[PET-OMat-S (machine-learned potential)] IrNiCu3Al5 [Cm, monoclinic], +1.5% [100]/[010] shear strain: E(ε) − E(0) = 0.726 meV per atom, shear component of the stress tensor = 1.094 GPa
[r2SCAN] Mo3S4 [R-3, rhombohedral], uniaxial [1-100] strain of -1.5%: E(ε) − E(0) = 1.116 meV per atom, uniaxial stress σ (positive in tension) = -1.162 GPa
[r2SCAN] scheelite-type LuVO4 [I41/a], -1.2% biaxial strain in the (110) plane: E(ε) − E(0) = 2.928 meV per atom, average in-plane stress (tensile positive) = -2.859 GPa
[EAM (force field)] Ni6Cu5Al [Immm, orthorhombic], uniaxial [010] strain of +2%: E(ε) − E(0) = 1.257 meV per atom, uniaxial stress σ (positive in tension) = 1.686 GPa
[PET-OMat-S (machine-learned potential)] SmIr3B [Pm-3m], +0.75% biaxial strain in the (001) plane: E(ε) − E(0) = 2.200 meV per atom, average in-plane stress (tensile positive) = 2.988 GPa
[r2SCAN+D3(BJ)] CuBi [Pmma, orthorhombic], biaxially strained by -2% in the (001) plane: E(ε) − E(0) = 10.18 meV per atom, average in-plane stress (tensile positive) = -3.769 GPa
[r2SCAN] Cd2TaN3 [C2/m, monoclinic], uniaxial [100] strain of +2.4%, laterally clamped: E(ε) − E(0) = 6.890 meV per atom, uniaxial stress σ (positive in tension) = 7.115 GPa
[PET-OMAD-S+D3(BJ) (machine-learned potential)] Ga7AlAs2Sb6 [Pm, monoclinic], +2.4% biaxial strain in (001), no Poisson relaxation: E(ε) − E(0) = 11.19 meV per atom, average in-plane stress (tensile positive) = 2.704 GPa
[PBEsol] N-Nb2O5, biaxially strained by -2% in the (001) plane: E(ε) − E(0) = 13.96 meV per atom, average in-plane stress (tensile positive) = -7.906 GPa
[SevenNet-l3i5 (machine-learned potential)] L12 TiPd3, biaxially strained by -2.4% in the (111) plane: E(ε) − E(0) = 16.64 meV per atom, average in-plane stress (tensile positive) = -7.843 GPa
[CHGNet 0.3.0 (machine-learned potential)] AlB2-type HfB2 [P6/mmm, hexagonal], uniaxial [0001] strain of +1%: E(ε) − E(0) = 0.732 meV per atom, uniaxial stress σ (positive in tension) = 2.318 GPa
[PET-OMAD-S (machine-learned potential)] chalcopyrite MgSiN2, biaxially strained by +1.2% in the (001) plane: E(ε) − E(0) = 1.550 meV per atom, average in-plane stress (tensile positive) = 1.857 GPa